Calculated properties

DFT-r2SCAN run on YScH (P63/mmc, no. 194) finished: root-mean-square Fermi velocity = 2.84 10⁵ m/s, plasma frequency along a = 3.00 eV, plasma frequency along b = 3.00 eV, plasma frequency along c = 2.11 eV
DFT-r2SCAN run on Y5CN4 (I4/mmm, no. 139) finished: root-mean-square Fermi velocity = 3.84 10⁵ m/s, plasma frequency along a = 2.85 eV, plasma frequency along b = 2.85 eV, plasma frequency along c = 1.87 eV